DFT results

Formula & Space group & System & Theory & WF [eV] \\
\hline
La3Ga2Ge4 & C2/m & (010) surface, 8.5 Å film & GGA-PBEsol & 3.75 \\
Mg$_{4}$Ag$_{5}$Zn & P4/mmm & (110) surface plane, 4.6-Å-thick slab & vdW-DF-cx & 3.51 \\